Task: estimate the PBEsol result for the (001) surface plane of C2 Mo2 Nb1 W1 [P21] (6.1 Å thin film).
Answer: electron work function 4.02 eV

Task: estimate the r2SCAN+SOC result for the neutral point defect Al_Pt in Al1 Mo6 Pt1 [P-4m2] (simulation box of 32 atoms).
Answer: density of electronic states g(E) within roughly 0.4 eV on either side of the Fermi level 0.647 states/eV per atom